We ran PBE on Cu3O4Y [Pm-3n] and found that its formation energy is -1.41 eV per atom.
We ran HSEsol on ordered Cs0.8Rb0.2Br [R-3m] and found that its magnetic moment is 0.00 μB per atom.